o-hafnium oxide in Pca21, complex of zirconium incorporated on the hafnium sublattice and a native oxygen interstitial, charge -1, spin 1/2, about C1 symmetry, nucleus: Hf with 8 O at 2.06 to 2.48 Å, 2.1 Å from the atom with the most spin
functional: HSE
remark: this charge is never the stable one; the electron may be partly the host's own; the isotropic part lacks core polarization
smallest-magnitude principal value of the ¹⁷⁷Hf hyperfine tensor: -23.4 MHz
intermediate-magnitude principal value of the ¹⁷⁷Hf hyperfine tensor: -25.6 MHz
largest-magnitude principal value of the ¹⁷⁷Hf hyperfine tensor: -26.7 MHz